Computed values

## Sr(OH)2 [Cm]
r²SCAN+rVV10 results
net moment: 0.00 μB per atom

## Mn4Si3C [P-43m]
r2SCAN results
net moment: 1.42 μB per atom